Relaxed structures from a DFT study of these cases:
- MoO2Cl2 adsorbed on a full inhibitor layer of CF3C2H4SH (bound by CF3C2H4SH → C3H4SF3* + ½ H2; 5.6 per nm²) on bare TiN(100)
- the reaction [C3H4F3S]* + MoO2Cl2 → Cl* + [C3H4F3S]MoO2Cl at a full inhibitor layer of CF3C2H4SH (bound by CF3C2H4SH → C3H4SF3* + ½ H2; 5.6 per nm²) on bare TiN(100)
- the reaction MoO2Cl2 → MoO2Cl* + Cl* at a full inhibitor layer of CF3C2H4SH (bound by CF3C2H4SH → C3H4SF3* + ½ H2; 5.6 per nm²) on bare TiN(100)
- MoO2Cl2 adsorbed on a full inhibitor layer of CF3C2H4SH (bound by CF3C2H4SH → C3H4SF3* + ½ H2; 5.6 per nm²), less one molecule per cell, on bare TiN(100)
- the reaction [C3H4F3S]* + MoO2Cl2 → Cl* + [C3H4F3S]MoO2Cl at a full inhibitor layer of CF3C2H4SH (bound by CF3C2H4SH → C3H4SF3* + ½ H2; 5.6 per nm²), less one molecule per cell, on bare TiN(100)

They can include metastable forms and reference structures, such as a clean host or a free molecule. Learned potentials proposed many of the starting structures, and made any amorphous part.

A slab (C30Cl2F30H40MoN80O2S10Ti80), relaxed in r2SCAN+rVV10 with the first 80 atoms held:
275
Lattice="13.3585 0 0 0 13.3585 0 0 0 30" pbc="T T F"
N 0 0 6
N 6.679 0 6
Ti 4.676 0.668 6
Ti 11.355 0.668 6
N 2.672 1.336 6
N 9.351 1.336 6
Ti 0.668 2.004 6
Ti 7.347 2.004 6
N 5.343 2.672 6
N 12.023 2.672 6
Ti 3.34 3.34 6
Ti 10.019 3.34 6
N 1.336 4.008 6
N 8.015 4.008 6
Ti 6.011 4.676 6
Ti 12.691 4.676 6
N 4.008 5.343 6
N 10.687 5.343 6
Ti 2.004 6.011 6
Ti 8.683 6.011 6
N 0 6.679 6
N 6.679 6.679 6
Ti 4.676 7.347 6
Ti 11.355 7.347 6
N 2.672 8.015 6
N 9.351 8.015 6
Ti 0.668 8.683 6
Ti 7.347 8.683 6
N 5.343 9.351 6
N 12.023 9.351 6
Ti 3.34 10.019 6
Ti 10.019 10.019 6
N 1.336 10.687 6
N 8.015 10.687 6
Ti 6.011 11.355 6
Ti 12.691 11.355 6
N 4.008 12.023 6
N 10.687 12.023 6
Ti 2.004 12.691 6
Ti 8.683 12.691 6
Ti 0 0 8.112
Ti 6.679 0 8.112
N 4.676 0.668 8.112
N 11.355 0.668 8.112
Ti 2.672 1.336 8.112
Ti 9.351 1.336 8.112
N 0.668 2.004 8.112
N 7.347 2.004 8.112
Ti 5.343 2.672 8.112
Ti 12.023 2.672 8.112
N 3.34 3.34 8.112
N 10.019 3.34 8.112
Ti 1.336 4.008 8.112
Ti 8.015 4.008 8.112
N 6.011 4.676 8.112
N 12.691 4.676 8.112
Ti 4.008 5.343 8.112
Ti 10.687 5.343 8.112
N 2.004 6.011 8.112
N 8.683 6.011 8.112
Ti 0 6.679 8.112
Ti 6.679 6.679 8.112
N 4.676 7.347 8.112
N 11.355 7.347 8.112
Ti 2.672 8.015 8.112
Ti 9.351 8.015 8.112
N 0.668 8.683 8.112
N 7.347 8.683 8.112
Ti 5.343 9.351 8.112
Ti 12.023 9.351 8.112
N 3.34 10.019 8.112
N 10.019 10.019 8.112
Ti 1.336 10.687 8.112
Ti 8.015 10.687 8.112
N 6.011 11.355 8.112
N 12.691 11.355 8.112
Ti 4.008 12.023 8.112
Ti 10.687 12.023 8.112
N 2.004 12.691 8.112
N 8.683 12.691 8.112
Ti 4.669 0.682 10.236
Ti 11.361 0.657 10.224
Ti 0.662 2.018 10.236
Ti 7.353 1.993 10.223
Ti 3.345 3.329 10.224
Ti 10.013 3.353 10.236
Ti 6.005 4.689 10.236
Ti 12.696 4.665 10.223
Ti 1.997 6.025 10.236
Ti 8.689 6.001 10.223
Ti 4.681 7.337 10.224
Ti 11.348 7.361 10.236
Ti 0.674 8.672 10.224
Ti 7.341 8.697 10.236
Ti 3.333 10.033 10.236
Ti 10.025 10.008 10.224
Ti 6.017 11.344 10.224
Ti 12.684 11.369 10.236
Ti 2.009 12.68 10.224
Ti 8.677 12.704 10.236
N 0.009 0.007 10.269
N 2.662 1.333 10.266
N 9.36 1.343 10.269
N 5.353 2.678 10.268
N 12.013 2.668 10.266
N 1.345 4.014 10.268
N 8.005 4.004 10.265
N 3.998 5.34 10.266
N 10.696 5.35 10.268
N 6.688 6.686 10.269
N 13.349 6.676 10.266
N 2.681 8.022 10.269
N 9.341 8.012 10.265
N 5.334 9.348 10.266
N 12.032 9.358 10.269
N 1.326 10.684 10.266
N 8.024 10.694 10.269
N 4.017 12.029 10.269
N 10.677 12.02 10.266
N 6.67 13.355 10.265
N 11.384 0.609 12.258
N 4.641 0.734 12.294
N 7.377 1.944 12.255
N 0.633 2.07 12.294
N 3.369 3.281 12.259
N 9.984 3.406 12.293
N 12.72 4.617 12.257
N 5.976 4.741 12.294
N 8.712 5.953 12.257
N 1.968 6.078 12.292
N 4.704 7.289 12.258
N 11.319 7.413 12.294
N 0.697 8.624 12.257
N 7.312 8.749 12.293
N 10.048 9.96 12.258
N 3.305 10.085 12.294
N 6.041 11.296 12.257
N 12.656 11.421 12.294
N 2.033 12.632 12.258
N 8.648 12.757 12.294
Ti 0.026 0.01 12.372
Ti 2.65 1.323 12.374
Ti 9.377 1.346 12.372
Ti 5.37 2.681 12.371
Ti 12.001 2.659 12.375
Ti 1.361 4.017 12.372
Ti 7.994 3.995 12.373
Ti 3.985 5.331 12.374
Ti 10.712 5.353 12.372
Ti 6.705 6.69 12.372
Ti 13.336 6.666 12.374
Ti 2.698 8.026 12.372
Ti 9.33 8.003 12.373
Ti 5.322 9.338 12.374
Ti 12.049 9.361 12.372
Ti 1.314 10.674 12.374
Ti 8.041 10.697 12.373
Ti 4.033 12.033 12.372
Ti 10.665 12.01 12.375
Ti 6.658 13.345 12.374
S 1.493 0.446 14.513
S 10.842 1.784 14.514
S 6.84 3.11 14.509
S 2.818 4.459 14.512
S 12.171 5.785 14.513
S 8.172 7.127 14.511
S 4.165 8.463 14.515
S 0.157 9.796 14.514
S 9.505 11.131 14.514
S 5.499 12.468 14.514
H 4.182 1.021 15.17
H 0.172 2.356 15.169
H 9.522 3.694 15.176
H 5.538 5.034 15.151
H 1.476 6.36 15.152
H 10.854 7.698 15.169
H 6.849 9.032 15.177
H 2.852 10.378 15.173
H 12.201 11.711 15.168
H 8.184 13.042 15.169
C 4.904 0.376 15.678
C 0.895 1.712 15.677
C 10.246 3.048 15.682
C 6.243 4.377 15.668
C 2.205 5.727 15.666
C 11.573 7.05 15.678
C 7.576 8.389 15.68
C 3.571 9.729 15.681
C 12.919 11.062 15.678
C 8.904 12.396 15.678
H 3.053 6.344 15.947
H 5.762 0.979 15.963
H 1.751 2.317 15.962
H 11.103 3.653 15.965
H 7.102 4.968 15.972
H 12.431 7.651 15.967
H 8.432 8.995 15.962
H 4.429 10.329 15.969
H 0.418 11.663 15.967
H 9.76 12.999 15.967
H 4.661 3.199 16.523
H 12.696 0.528 16.564
H 8.692 1.861 16.569
H 0.647 4.549 16.559
H 10.008 5.87 16.564
H 6.028 7.196 16.569
H 2.006 8.55 16.563
H 11.354 9.883 16.558
H 7.34 11.216 16.56
H 3.347 12.553 16.568
C 0.258 1.022 16.875
C 9.613 2.354 16.879
C 5.575 3.693 16.852
C 1.571 5.038 16.866
C 10.93 6.362 16.874
C 6.947 7.693 16.878
C 2.928 9.04 16.876
C 12.274 10.374 16.872
C 8.261 11.706 16.873
C 4.267 13.048 16.878
H 0.919 0.268 17.305
H 10.276 1.596 17.301
H 6.224 2.942 17.307
H 2.23 4.278 17.29
H 11.588 5.605 17.307
H 7.613 6.94 17.304
H 3.585 8.282 17.306
H 12.931 9.617 17.305
H 8.919 10.949 17.304
H 4.928 12.295 17.31
F 4.545 5.738 17.442
F 7.244 0.384 17.507
F 3.232 1.719 17.502
F 12.587 3.054 17.504
F 8.563 4.366 17.544
F 0.563 7.075 17.512
F 9.916 8.403 17.499
F 5.905 9.714 17.52
F 1.9 11.071 17.512
F 11.249 12.408 17.502
C 5.187 4.65 17.945
C 3.9 0.637 17.991
C 13.249 1.968 17.989
C 9.25 3.286 18.007
C 1.216 5.98 17.987
C 10.567 7.31 17.988
C 6.578 8.632 17.997
C 2.563 9.983 17.993
C 11.907 11.319 17.987
C 7.897 12.651 17.99
F 6.246 5.127 18.624
F 4.956 1.117 18.657
F 0.95 2.442 18.659
F 10.312 3.768 18.665
F 2.282 6.439 18.657
F 11.63 7.778 18.658
F 7.636 9.112 18.664
F 3.623 10.454 18.662
F 12.966 11.788 18.659
F 8.959 13.114 18.663
F 4.359 4.089 18.834
F 3.088 0.055 18.885
F 12.435 1.387 18.881
F 8.459 2.678 18.9
F 0.4 5.401 18.879
F 9.748 6.738 18.878
F 5.772 8.041 18.892
F 1.75 9.4 18.885
F 11.089 10.739 18.876
F 7.077 12.072 18.878
O 8.193 5.008 20.792
O 6.351 3.04 20.85
Mo 6.871 4.423 21.641
Cl 5.226 5.957 21.681
Cl 7.513 3.883 23.727

A slab (C30Cl2F30H40MoN80O2S10Ti80), relaxed in r2SCAN+rVV10 with the first 80 atoms held:
275
Lattice="13.3585 0 0 0 13.3585 0 0 0 30" pbc="T T F"
N 0 0 6
N 6.679 0 6
Ti 4.676 0.668 6
Ti 11.355 0.668 6
N 2.672 1.336 6
N 9.351 1.336 6
Ti 0.668 2.004 6
Ti 7.347 2.004 6
N 5.343 2.672 6
N 12.023 2.672 6
Ti 3.34 3.34 6
Ti 10.019 3.34 6
N 1.336 4.008 6
N 8.015 4.008 6
Ti 6.011 4.676 6
Ti 12.691 4.676 6
N 4.008 5.343 6
N 10.687 5.343 6
Ti 2.004 6.011 6
Ti 8.683 6.011 6
N 0 6.679 6
N 6.679 6.679 6
Ti 4.676 7.347 6
Ti 11.355 7.347 6
N 2.672 8.015 6
N 9.351 8.015 6
Ti 0.668 8.683 6
Ti 7.347 8.683 6
N 5.343 9.351 6
N 12.023 9.351 6
Ti 3.34 10.019 6
Ti 10.019 10.019 6
N 1.336 10.687 6
N 8.015 10.687 6
Ti 6.011 11.355 6
Ti 12.691 11.355 6
N 4.008 12.023 6
N 10.687 12.023 6
Ti 2.004 12.691 6
Ti 8.683 12.691 6
Ti 0 0 8.112
Ti 6.679 0 8.112
N 4.676 0.668 8.112
N 11.355 0.668 8.112
Ti 2.672 1.336 8.112
Ti 9.351 1.336 8.112
N 0.668 2.004 8.112
N 7.347 2.004 8.112
Ti 5.343 2.672 8.112
Ti 12.023 2.672 8.112
N 3.34 3.34 8.112
N 10.019 3.34 8.112
Ti 1.336 4.008 8.112
Ti 8.015 4.008 8.112
N 6.011 4.676 8.112
N 12.691 4.676 8.112
Ti 4.008 5.343 8.112
Ti 10.687 5.343 8.112
N 2.004 6.011 8.112
N 8.683 6.011 8.112
Ti 0 6.679 8.112
Ti 6.679 6.679 8.112
N 4.676 7.347 8.112
N 11.355 7.347 8.112
Ti 2.672 8.015 8.112
Ti 9.351 8.015 8.112
N 0.668 8.683 8.112
N 7.347 8.683 8.112
Ti 5.343 9.351 8.112
Ti 12.023 9.351 8.112
N 3.34 10.019 8.112
N 10.019 10.019 8.112
Ti 1.336 10.687 8.112
Ti 8.015 10.687 8.112
N 6.011 11.355 8.112
N 12.691 11.355 8.112
Ti 4.008 12.023 8.112
Ti 10.687 12.023 8.112
N 2.004 12.691 8.112
N 8.683 12.691 8.112
Ti 4.669 0.682 10.232
Ti 11.36 0.657 10.22
Ti 0.661 2.018 10.232
Ti 7.353 1.992 10.219
Ti 3.345 3.328 10.22
Ti 10.013 3.354 10.231
Ti 6.005 4.69 10.232
Ti 12.696 4.664 10.22
Ti 1.997 6.025 10.232
Ti 8.689 6 10.22
Ti 4.681 7.336 10.22
Ti 11.349 7.361 10.232
Ti 0.674 8.672 10.22
Ti 7.341 8.697 10.232
Ti 3.333 10.033 10.232
Ti 10.025 10.008 10.22
Ti 6.017 11.343 10.22
Ti 12.684 11.369 10.232
Ti 2.009 12.679 10.22
Ti 8.677 12.704 10.232
N 0.009 0.006 10.267
N 2.662 1.333 10.264
N 9.36 1.342 10.266
N 5.352 2.678 10.266
N 12.013 2.668 10.264
N 1.344 4.014 10.266
N 8.006 4.004 10.263
N 3.998 5.34 10.264
N 10.695 5.35 10.266
N 6.688 6.686 10.267
N 13.349 6.676 10.264
N 2.68 8.022 10.267
N 9.342 8.012 10.264
N 5.334 9.348 10.264
N 12.031 9.357 10.267
N 1.327 10.684 10.264
N 8.024 10.693 10.267
N 4.016 12.029 10.267
N 10.678 12.019 10.264
N 6.67 13.355 10.264
N 11.384 0.609 12.258
N 4.64 0.734 12.289
N 7.377 1.943 12.254
N 0.632 2.07 12.29
N 3.369 3.28 12.258
N 9.983 3.406 12.289
N 12.719 4.616 12.257
N 5.976 4.742 12.29
N 8.712 5.952 12.257
N 1.968 6.078 12.289
N 4.705 7.288 12.257
N 11.32 7.414 12.29
N 0.697 8.624 12.257
N 7.312 8.749 12.29
N 10.048 9.96 12.258
N 3.304 10.085 12.29
N 6.04 11.296 12.258
N 12.655 11.421 12.29
N 2.033 12.631 12.257
N 8.648 12.757 12.29
Ti 0.026 0.01 12.372
Ti 2.65 1.324 12.372
Ti 9.377 1.346 12.371
Ti 5.369 2.682 12.369
Ti 12 2.659 12.373
Ti 1.361 4.017 12.371
Ti 7.994 3.995 12.37
Ti 3.985 5.331 12.372
Ti 10.712 5.354 12.371
Ti 6.705 6.69 12.371
Ti 13.337 6.667 12.372
Ti 2.698 8.026 12.372
Ti 9.33 8.003 12.372
Ti 5.322 9.338 12.373
Ti 12.048 9.361 12.372
Ti 1.314 10.674 12.373
Ti 8.041 10.697 12.372
Ti 4.033 12.033 12.371
Ti 10.665 12.01 12.373
Ti 6.658 13.346 12.372
S 1.487 0.444 14.508
S 10.834 1.784 14.509
S 6.835 3.112 14.5
S 2.817 4.454 14.509
S 12.175 5.786 14.509
S 8.174 7.127 14.509
S 4.162 8.459 14.51
S 0.153 9.795 14.509
S 9.503 11.135 14.51
S 5.494 12.469 14.51
H 5.525 5.032 15.138
H 4.177 1.023 15.166
H 0.168 2.357 15.161
H 9.516 3.699 15.159
H 1.482 6.355 15.163
H 10.869 7.702 15.174
H 6.861 9.042 15.168
H 2.848 10.373 15.168
H 12.195 11.706 15.166
H 8.185 13.047 15.163
C 4.897 0.376 15.675
C 0.884 1.708 15.672
C 10.232 3.05 15.671
C 6.235 4.381 15.654
C 2.209 5.716 15.671
C 11.585 7.048 15.679
C 7.58 8.392 15.675
C 3.564 9.722 15.677
C 12.913 11.058 15.674
C 8.902 12.399 15.673
H 5.754 0.978 15.961
H 1.741 2.309 15.964
H 11.089 3.652 15.96
H 7.092 4.98 15.951
H 3.06 6.328 15.954
H 12.446 7.644 15.969
H 8.439 8.993 15.962
H 4.423 10.322 15.967
H 0.412 11.659 15.963
H 9.759 13.001 15.963
H 12.676 0.527 16.547
H 4.657 3.208 16.519
H 8.665 1.874 16.551
H 0.65 4.537 16.564
H 10.018 5.869 16.559
H 6.018 7.213 16.553
H 1.997 8.545 16.556
H 11.35 9.877 16.555
H 7.335 11.222 16.555
H 3.337 12.553 16.559
C 5.576 3.697 16.842
C 0.238 1.016 16.863
C 9.586 2.363 16.864
C 1.577 5.022 16.869
C 10.94 6.358 16.872
C 6.939 7.701 16.869
C 2.92 9.032 16.87
C 12.271 10.367 16.868
C 8.258 11.711 16.867
C 4.257 13.045 16.871
H 0.893 0.258 17.295
H 10.241 1.603 17.296
H 6.224 2.942 17.29
H 2.234 4.257 17.288
H 11.595 5.599 17.303
H 7.595 6.94 17.296
H 3.575 8.273 17.3
H 12.927 9.609 17.299
H 8.913 10.951 17.298
H 4.916 12.289 17.302
F 4.576 5.752 17.449
F 7.232 0.384 17.503
F 3.22 1.714 17.507
F 12.567 3.047 17.498
F 8.556 4.394 17.502
F 0.569 7.053 17.533
F 9.914 8.39 17.508
F 5.903 9.724 17.514
F 1.895 11.064 17.508
F 11.24 12.397 17.504
C 5.201 4.652 17.942
C 3.888 0.629 17.988
C 13.229 1.959 17.979
C 9.222 3.305 17.983
C 1.23 5.958 17.998
C 10.575 7.302 17.99
C 6.572 8.639 17.99
C 2.557 9.975 17.988
C 11.905 11.31 17.985
C 7.894 12.655 17.985
F 0.932 2.431 18.648
F 10.286 3.781 18.645
F 6.246 5.093 18.648
F 4.946 1.107 18.657
F 2.303 6.417 18.659
F 11.637 7.773 18.658
F 7.632 9.113 18.658
F 3.619 10.445 18.656
F 12.967 11.784 18.652
F 8.957 13.125 18.652
F 4.335 4.082 18.807
F 3.078 0.04 18.879
F 12.417 1.375 18.872
F 8.415 2.723 18.876
F 0.425 5.371 18.895
F 9.762 6.719 18.882
F 5.764 8.047 18.882
F 1.744 9.392 18.88
F 11.095 10.726 18.879
F 7.082 12.072 18.877
O 6.106 2.972 20.918
Cl 2.904 2.572 21.224
Cl 4.72 5.832 21.577
Mo 4.825 3.594 21.804
O 5.149 3.239 23.408

A slab (C30Cl2F30H40MoN80O2S10Ti80), relaxed in r2SCAN+rVV10 with the first 80 atoms held:
275
Lattice="13.3585 0 0 0 13.3585 0 0 0 30" pbc="T T F"
N 0 0 6
N 6.679 0 6
Ti 4.676 0.668 6
Ti 11.355 0.668 6
N 2.672 1.336 6
N 9.351 1.336 6
Ti 0.668 2.004 6
Ti 7.347 2.004 6
N 5.343 2.672 6
N 12.023 2.672 6
Ti 3.34 3.34 6
Ti 10.019 3.34 6
N 1.336 4.008 6
N 8.015 4.008 6
Ti 6.011 4.676 6
Ti 12.691 4.676 6
N 4.008 5.343 6
N 10.687 5.343 6
Ti 2.004 6.011 6
Ti 8.683 6.011 6
N 0 6.679 6
N 6.679 6.679 6
Ti 4.676 7.347 6
Ti 11.355 7.347 6
N 2.672 8.015 6
N 9.351 8.015 6
Ti 0.668 8.683 6
Ti 7.347 8.683 6
N 5.343 9.351 6
N 12.023 9.351 6
Ti 3.34 10.019 6
Ti 10.019 10.019 6
N 1.336 10.687 6
N 8.015 10.687 6
Ti 6.011 11.355 6
Ti 12.691 11.355 6
N 4.008 12.023 6
N 10.687 12.023 6
Ti 2.004 12.691 6
Ti 8.683 12.691 6
Ti 0 0 8.112
Ti 6.679 0 8.112
N 4.676 0.668 8.112
N 11.355 0.668 8.112
Ti 2.672 1.336 8.112
Ti 9.351 1.336 8.112
N 0.668 2.004 8.112
N 7.347 2.004 8.112
Ti 5.343 2.672 8.112
Ti 12.023 2.672 8.112
N 3.34 3.34 8.112
N 10.019 3.34 8.112
Ti 1.336 4.008 8.112
Ti 8.015 4.008 8.112
N 6.011 4.676 8.112
N 12.691 4.676 8.112
Ti 4.008 5.343 8.112
Ti 10.687 5.343 8.112
N 2.004 6.011 8.112
N 8.683 6.011 8.112
Ti 0 6.679 8.112
Ti 6.679 6.679 8.112
N 4.676 7.347 8.112
N 11.355 7.347 8.112
Ti 2.672 8.015 8.112
Ti 9.351 8.015 8.112
N 0.668 8.683 8.112
N 7.347 8.683 8.112
Ti 5.343 9.351 8.112
Ti 12.023 9.351 8.112
N 3.34 10.019 8.112
N 10.019 10.019 8.112
Ti 1.336 10.687 8.112
Ti 8.015 10.687 8.112
N 6.011 11.355 8.112
N 12.691 11.355 8.112
Ti 4.008 12.023 8.112
Ti 10.687 12.023 8.112
N 2.004 12.691 8.112
N 8.683 12.691 8.112
Ti 4.683 0.697 10.205
Ti 11.381 0.657 10.213
N 2.67 1.335 10.227
Ti 0.672 1.984 10.224
Ti 7.337 2.016 10.232
N 5.353 2.685 10.242
Ti 9.999 3.355 10.227
N 8.009 4.008 10.249
Ti 6.017 4.678 10.244
Ti 12.7 4.653 10.224
Ti 8.681 5.993 10.224
Ti 4.683 7.326 10.241
Ti 11.353 7.361 10.234
Ti 0.66 8.662 10.225
Ti 7.336 8.711 10.238
Ti 3.337 10.009 10.229
Ti 10.031 10.012 10.216
Ti 6.029 11.364 10.209
Ti 12.683 11.369 10.218
Ti 1.983 12.714 10.205
Ti 8.674 12.713 10.232
N 0 13.355 10.245
N 6.68 0.011 10.255
N 9.357 1.346 10.276
N 12.016 2.664 10.263
N 1.341 4 10.265
N 4.006 5.34 10.275
N 10.695 5.351 10.265
Ti 2.013 6.007 10.262
N 6.688 6.687 10.283
N 13.357 6.668 10.287
N 2.68 8.01 10.281
N 9.34 8.015 10.26
N 5.336 9.354 10.26
N 12.028 9.356 10.261
N 1.33 10.683 10.267
N 8.025 10.701 10.276
N 4.007 12.029 10.25
N 10.674 12.024 10.26
Ti 3.343 3.341 10.373
N 11.359 0.61 12.239
N 4.677 0.667 12.231
N 12.696 4.607 12.231
N 8.716 5.967 12.24
N 10.036 9.966 12.235
Ti 4.022 12.027 12.249
Ti 9.366 1.359 12.339
N 0.636 1.962 12.297
N 7.371 1.973 12.316
N 10.007 3.395 12.254
N 4.714 7.328 12.266
N 11.314 7.43 12.275
N 0.698 8.647 12.262
N 7.302 8.779 12.282
N 3.295 10.094 12.273
Ti 1.314 10.681 12.306
N 6.011 11.335 12.263
N 12.667 11.376 12.261
N 2.024 12.663 12.268
N 8.661 12.763 12.273
Ti 12.006 2.635 12.412
Ti 5.357 2.679 12.447
N 3.337 3.314 12.369
Ti 1.307 3.998 12.404
N 6.042 4.708 12.351
Ti 10.7 5.34 12.38
N 1.986 6.02 12.391
Ti 6.715 6.711 12.377
Ti 13.33 6.681 12.406
Ti 2.713 8.048 12.376
Ti 9.341 8.029 12.363
Ti 5.328 9.365 12.388
Ti 8.023 10.739 12.381
Ti 10.683 12.008 12.384
Ti 6.681 0.013 12.467
Ti 2.662 1.279 12.511
Ti 3.984 5.354 12.506
Ti 12.044 9.351 12.457
Ti 8.026 4.021 12.56
Ti 13.342 13.332 12.571
O 2.724 1.306 14.313
O 5.346 2.611 14.358
Mo 3.562 3.05 14.448
S 11.105 1.822 14.533
S 12.06 5.767 14.46
S 8.221 7.225 14.467
S 4.243 8.674 14.545
S 9.727 11.127 14.488
S 13.217 9.418 14.639
S 6.204 12.514 14.666
S 8.18 3.584 14.835
Cl 1.142 3.807 14.78
S 0.302 12.74 14.795
S 4.009 5.382 14.98
H 6.981 9.202 15.096
H 10.797 7.685 15.191
H 2.884 10.565 15.261
H 1.814 6.251 15.437
H 8.933 13.173 15.505
H 0.476 1.641 15.565
H 6.478 5.111 15.578
C 7.683 8.534 15.601
H 10.558 3.849 15.71
C 11.448 6.954 15.673
C 3.726 10.009 15.688
H 5.986 1.252 15.839
H 4.572 10.686 15.78
C 9.566 12.346 15.831
H 8.566 9.111 15.866
C 0.21 0.701 16.036
C 11.111 2.953 15.969
C 2.717 6.139 16.039
H 12.333 7.466 16.041
H 12.201 11.131 16.003
H 10.571 12.744 15.982
C 6.23 0.236 16.137
H 12.155 3.217 16.149
C 7.293 4.582 16.067
C 12.351 10.06 16.129
H 11.38 9.576 16.181
H 12.52 0.734 16.327
H 3.121 7.12 16.254
H 8.01 5.32 16.42
H 7.239 0.231 16.545
H 9.788 5.831 16.46
H 6.094 7.429 16.54
Cl 3.667 2.527 16.767
C 10.74 6.232 16.804
C 7.041 7.891 16.82
H 4.216 13.309 16.817
H 5.936 3.138 16.917
H 2.375 8.872 16.909
H 2.132 0.516 16.989
H 9.471 1.968 16.956
C 3.331 9.378 17.023
H 7.982 11.463 17.025
H 2.115 4.354 17.12
C 9.05 11.665 17.091
C 5.222 13.035 17.129
C 1.079 0.421 17.239
C 10.505 2.242 17.163
C 6.779 3.749 17.225
H 11.344 5.416 17.189
H 0.807 10.241 17.232
H 9.558 10.715 17.249
H 5.285 11.953 17.162
C 2.457 5.364 17.318
H 7.672 7.121 17.259
H 4.056 8.633 17.347
H 11.047 1.332 17.402
F 0.22 6.071 17.448
C 13.201 9.758 17.351
F 6.25 10.025 17.377
F 9.971 8.341 17.488
H 0.009 8.687 17.461
H 7.546 3.098 17.642
H 0.89 12.791 17.64
F 2.602 11.499 17.769
F 0.724 2.674 17.911
H 3.346 5.29 17.936
F 5.421 5.58 17.877
C 6.757 8.88 17.916
C 10.471 7.163 17.955
C 1.384 5.995 18.149
C 3.158 10.335 18.188
F 8.604 0.279 18.338
C 6.293 4.636 18.345
C 9.292 12.469 18.346
C 0.769 1.389 18.35
C 10.5 3.07 18.424
F 9.558 4.045 18.362
F 1.68 7.259 18.525
F 10.594 12.8 18.482
C 5.422 0.124 18.563
F 11.672 3.698 18.646
F 11.581 7.458 18.645
F 7.829 9.244 18.622
F 5.976 1.347 18.662
F 11.298 10.198 18.733
C 12.643 10.26 18.672
F 9.576 6.685 18.821
F 5.855 8.402 18.786
F 4.288 10.659 18.818
F 12.915 1.136 18.894
F 7.285 5.328 18.933
F 12.975 11.552 18.886
F 2.342 9.814 19.114
F 4.261 0.159 19.232
F 6.238 12.637 19.226
F 1.666 1.335 19.334
F 5.652 3.961 19.297
F 1.139 5.297 19.255
F 8.931 11.8 19.437
F 10.225 2.332 19.5
F 13.115 9.556 19.704
